SSb₂Se₂ (space group R3m) was studied in rVV10, where its ΔHf equals -0.28 eV atom⁻¹.
C₄Ti₇V (space group R3m) was studied in HSE, where its ΔHf equals -0.76 eV atom⁻¹.
Within vdW-DF3-opt2, Ta6InSn (space group Pm-3) is found to have a ΔHf of 0.06 eV atom⁻¹.
AlGeSc (space group C2/m) was studied in HSE (remark: doubtful: it includes the strain energy of another functional's geometry), where its ΔHf equals -0.58 eV atom⁻¹.
Within AM05, InPd₈ (space group I4/mmm) (remark: doubtful: it includes the strain energy of another functional's geometry) is found to have a ΔHf of -0.21 eV atom⁻¹.
Within vdW-DF3-opt1, LaYAl2 (space group P4/mmm) (remark: doubtful: it includes the strain energy of another functional's geometry) is found to have a ΔHf of -0.42 eV atom⁻¹.
CoNi₄PdPt₂Si₄ (space group I4mm) was studied in LDA, where its ΔHf equals -0.67 eV atom⁻¹.
Within N12, NbSc₂Zn (space group P4/mmm) is found to have a ΔHf of -0.04 eV atom⁻¹.
Within r²SCAN, Y3ScC2Se2 (space group P3m1) is found to have a ΔHf of -1.42 eV atom⁻¹.
Within r2SCAN+SOC, BaS₃Sc₂ (space group P3̄m1) is found to have a ΔHf of -2.17 eV atom⁻¹.
Ag2HgSnS4 (space group Pmn21) was studied in SCAN (remark: doubtful: it includes the strain energy of another functional's geometry), where its ΔHf equals -0.28 eV atom⁻¹.
Within HSE, β-dichromium nitride (space group P3̄1m) (remark: doubtful: it includes the strain energy of another functional's geometry) is found to have a ΔHf of 0.42 eV atom⁻¹. In the lab, it shows a formation enthalpy of -26.3 kcal/mol, or -0.38 eV/atom (298 K).